{"compound": "GaInSTe", "system": "atomically thin sheet", "method": "HSE06@PBE", "remark": "doubtful", "valence band maximum below the vacuum level [eV]": 5.7}
{"compound": "ordered Mg0.5Zn0.5O", "system": "slab cut parallel to the (110) plane, t_film ≈ 8 Å, surface ∥ parent {100}_cubic, outermost Zn → Sn", "method": "HSE06@PBE", "valence band maximum below the vacuum level [eV]": 5.5}
{"compound": "AlAs3In2 (100) surface", "space_group": "Imm2, No. 44", "system": "d_slab = 8.4 Å", "method": "LDA", "valence band maximum below the vacuum level [eV]": 5.1}
{"compound": "thortveitite-type manganese pyrovanadate (110) surface", "system": "d_slab = 15.3 Å", "method": "PBE+U", "valence band maximum below the vacuum level [eV]": 5.8, "experiment": "Mn2V2O7 (phase not stated): ionisation energy 5.5 eV (film, n-type, undoped, UPS)"}
{"compound": "ZrO2", "space_group": "P42/nmc", "system": "(100) surface, 3.6 Å film", "method": "PBE", "valence band maximum below the vacuum level [eV]": 6.1}
{"compound": "NaSb (001) surface", "space_group": "P21/c, No. 14", "system": "d_slab = 16.7 Å", "method": "HSE06@PBE", "valence band maximum below the vacuum level [eV]": 3.8}
{"compound": "monoclinic GaInO3 (100) surface", "space_group": "C2/m, No. 12", "system": "d_slab = 19.0 Å", "method": "LDA", "valence band maximum below the vacuum level [eV]": 6.9}
{"compound": "rhombohedral bismuth telluride", "space_group": "R-3m, No. 166", "system": "atomically thin sheet, 2-layer-thick film", "method": "r2SCAN+D3(BJ)", "valence band maximum below the vacuum level [eV]": 5.3, "experiment": "Bi2Te3 (R-3m): ionisation energy 5.3 eV (photoemission threshold)"}
{"compound": "beta-Ga2O3", "space_group": "C2/m", "system": "(100) surface, 12.1 Å film", "method": "PBE0@PBE", "valence band maximum below the vacuum level [eV]": 8.8}
{"compound": "KSbO3", "space_group": "R-3", "system": "(11-20) surface, 5.5 Å film", "method": "PBE", "valence band maximum below the vacuum level [eV]": 6.1}
{"compound": "Si5Sn (100) surface", "space_group": "I-4m2, No. 119", "system": "7.9-Å-thick slab passivated with hydrogen", "method": "PBEsol", "valence band maximum below the vacuum level [eV]": 4.5}
{"compound": "HfSSe", "space_group": "P3m1, No. 156", "system": "atomically thin sheet, 1L", "method": "rSCAN", "remark": "doubtful", "valence band maximum below the vacuum level [eV]": 6.1}
{"compound": "R-niobium pentoxide (100) surface", "system": "d_slab = 12.9 Å", "method": "RPBE", "valence band maximum below the vacuum level [eV]": 5.4, "experiment": "Nb2O5 (phase not stated): ionisation energy 7.79 eV"}
{"compound": "ordered GaSe0.5S0.5", "space_group": "Cm, No. 8", "system": "atomically thin sheet, 2-layer-thick film", "method": "PBE+D3", "remark": "doubtful", "valence band maximum below the vacuum level [eV]": 5.5}
{"compound": "M'-lutetium tantalate (010) surface", "system": "d_slab = 5.4 Å", "method": "r2SCAN", "valence band maximum below the vacuum level [eV]": 8.1}
{"compound": "BiSb3Se2Te4", "space_group": "Pm, No. 6", "system": "atomically thin sheet, 2-layer-thick film", "method": "HSE06@PBE", "valence band maximum below the vacuum level [eV]": 4.9}
{"compound": "ordered MgS0.5Se0.5 (11-20) surface", "space_group": "R3m, No. 160", "system": "d_slab = 4.1 Å", "method": "r2SCAN", "valence band maximum below the vacuum level [eV]": 6.8}
{"compound": "hexagonal diamond silicon (11-20) surface", "system": "5.7-Å-thick slab passivated with hydrogen", "method": "LDA", "valence band maximum below the vacuum level [eV]": 5.3}
{"compound": "LaSbO4", "space_group": "Pbcn", "system": "(010) surface, 19.4 Å film", "method": "PBE", "valence band maximum below the vacuum level [eV]": 5.1}
{"compound": "ZrSSe", "system": "sheet", "method": "LDA", "valence band maximum below the vacuum level [eV]": 6.2}
{"compound": "ordered Sn0.25Ge0.75 (11-20) surface", "space_group": "R3m, No. 160", "system": "10.6-Å-thick slab passivated with hydrogen", "method": "RPBE", "valence band maximum below the vacuum level [eV]": 4.4}
{"compound": "stishovite (silica)", "system": "(110) surface plane, d_slab = 8.9 Å", "method": "PBEsol", "valence band maximum below the vacuum level [eV]": 7.8, "experiment": "SiO2 (amorphous): ionisation energy 9.4 eV"}
{"compound": "GeSSe", "space_group": "P3m1, No. 156", "system": "atomically thin sheet, 1L", "method": "HSE06+D3(BJ)", "remark": "doubtful", "valence band maximum below the vacuum level [eV]": 6.1}
{"compound": "w-BN", "space_group": "P63mc", "system": "(10-10) surface, 6.6 Å film", "method": "HSE06", "valence band maximum below the vacuum level [eV]": 6.6}
{"compound": "Ge3SSeTe (11-20) surface", "space_group": "P3m1, No. 156", "system": "d_slab = 4.0 Å", "method": "r2SCAN", "valence band maximum below the vacuum level [eV]": 5.2}
{"compound": "ferroelectric LiNbO3", "space_group": "R3c", "system": "(11-20) surface, 7.8 Å film", "method": "HSE06@PBE", "valence band maximum below the vacuum level [eV]": 8.3}
{"compound": "hexagonal-diamond germanium (11-20) surface", "space_group": "P63/mmc, No. 194", "system": "10.0-Å-thick slab passivated with hydrogen", "method": "HSE06", "valence band maximum below the vacuum level [eV]": 4.9}
{"compound": "AlGaN3Sc (110) surface", "space_group": "I4mm, No. 107", "system": "d_slab = 8.6 Å", "method": "PBE", "valence band maximum below the vacuum level [eV]": 4.1}
{"compound": "B1 lead telluride (001) surface", "system": "d_slab = 12.9 Å", "method": "HSE06", "remark": "doubtful: the k-points may have missed a band edge, or a crossing of bands", "valence band maximum below the vacuum level [eV]": 4.9, "experiment": "PbTe (Fm-3m): ionisation energy 5 eV (photoemission threshold)"}
{"compound": "cuprite-type silver oxide (111) surface", "system": "d_slab = 8.3 Å", "method": "PBE+D3(BJ)", "valence band maximum below the vacuum level [eV]": 5.0}
{"compound": "ordered Ge0.5Si0.5O2 (001) surface", "space_group": "C2, No. 5", "system": "d_slab = 6.3 Å", "method": "PBE+D3(BJ)", "valence band maximum below the vacuum level [eV]": 8.1}
{"compound": "lanthanum chloride", "system": "slab cut parallel to the (0001) plane, about 9 Å thick, with fluorine in place of the outermost chlorine", "method": "rev-vdW-DF2", "valence band maximum below the vacuum level [eV]": 6.9}